Computed values

r²SCAN gives UPdAs (No. 194) a D_calc of 10.97 g/cc, a decomposition energy ΔE_d (compound minus competing phases) of 14 meV/atom and a DOS at E_F of 0.12 per eV per atom.
r²SCAN predicts that Ba2Ca3Fe2H13 (R3m) has a D_calc of 3.36 g/cc, a decomposition energy ΔE_d (compound minus competing phases) of 89 meV/atom, an E_coh of 3.01 eV/atom and a DOS at E_F of 0.05 per eV per atom.
r²SCAN gives Sr2Fe2O5 (No. 139) a D_calc of 5.11 g/cc, a decomposition energy ΔE_d (compound minus competing phases) of 118 meV/atom and an E_coh of 5.28 eV/atom.
As measured, TlI (Cmcm) has a density of 7.09 g/cm³ (yellow) and a cohesive energy of 425 kJ/mol (heats of formation). r²SCAN+rVV10 predicts that orthorhombic thallous iodide has a D_calc of 7.20 g/cc, a decomposition energy ΔE_d (compound minus competing phases) of -172 meV/atom and an E_coh of 2.63 eV/atom.
r²SCAN+U gives VAsO4 (Cmcm) a D_calc of 4.54 g/cc and a decomposition energy ΔE_d (compound minus competing phases) of 2 meV/atom.
Experimentally, MgV2O4 (Fd-3m) has a density of 4.31 g/cm³ (magnesiocoulsonite). r²SCAN+rVV10 gives spinel MgV2O4 a D_calc of 4.32 g/cc, a decomposition energy ΔE_d (compound minus competing phases) of 0 meV/atom and an E_coh of 6.09 eV/atom.
Experiment gives TaBe2 (Fd-3m) a density of 9.577 g/cm³ (X-ray density). PBE predicts that C15 TaBe2 has a D_calc of 9.53 g/cc, a decomposition energy ΔE_d (compound minus competing phases) of 33 meV/atom, an E_coh of 5.39 eV/atom and a DOS at E_F of 0.52 per eV per atom.
r²SCAN gives URuGe (No. 62) (no spin) a D_calc of 12.17 g/cc, an E_coh of 5.64 eV/atom and a DOS at E_F of 1.499 per eV per atom.